{"compound": "monoclinic Rb3NdTb2Se6", "space_group": "C2/m, No. 12", "method": "r2SCAN+rVV10 shifted to the HSE06 gap", "remark": "4f levels left out", "direct absorption edge (α = 1 μm⁻¹) [eV]": 3.35, "computed absorption onset energy minus bandgap [eV]": 0.68, "direct absorption edge (α = 10 μm⁻¹) [eV]": 3.46, "α_direct at λ = 589 nm [per μm]": 0.00, "theoretical maximum power conversion efficiency of a 0.5 μm thick solar cell from direct absorption [%]": 1.6}